Computed values

Pb2ZrTiO6 in R3m, Ni on Zr's site / DFT (r2SCAN) (remark: this charge state isn't settled) / Ni local moment for q = -2 (PAW sphere) 1.64 μB